Computed values

## KSnF3 in R-3, (10-11) surface, 21.4 Å film
HSE06 results
⟨dNN⟩: 2.188 Å
film thickness t from the outermost nuclear positions: 21.11 Å
minimum interatomic distance: 2.032 Å

## MgNiO3 in R-3, (0001) slab, 9.0 Å film
HSE06 results
⟨dNN⟩: 1.864 Å
film thickness t from the outermost nuclear positions: 6.707 Å
minimum interatomic distance: 1.808 Å

## ScIrGa in Pnma, (001) slab, 15.0 Å film
r2SCAN results
⟨dNN⟩: 2.559 Å
film thickness t from the outermost nuclear positions: 14.05 Å
minimum interatomic distance: 2.422 Å

## LaPdCd in P-62m, (10-10) slab, 19.8 Å film
r2SCAN results
⟨dNN⟩: 2.921 Å
film thickness t from the outermost nuclear positions: 18.47 Å
minimum interatomic distance: 2.801 Å